Calculated properties

W3CuY4Ba8O24 [I4/mmm] by r2SCAN+U → magnetization M 0.00 μB/atom
rubidium copper mercury chloride Rb2CuHgCl6 [I4/mmm] by r2SCAN+rVV10 → magnetization M 0.00 μB/atom
intermetallic VPd5Pt6 [Cmmm] by r2SCAN → magnetization M 0.00 μB/atom
Pu2Br4F [R-3m] by r2SCAN+U → magnetization M 1.57 μB/atom
Sr2CaSbO6 [P21/c] by r2SCAN → magnetization M 0.10 μB/atom
intermetallic La5PtZn4 [P4/mmm] by r2SCAN → magnetization M 0.02 μB/atom
pyrochlore Hf2Eu2O7 by r2SCAN → magnetization M 1.09 μB/atom
indium titanium telluride InTiTe2 [P-3m1] by r2SCAN+rVV10 → magnetization M 0.20 μB/atom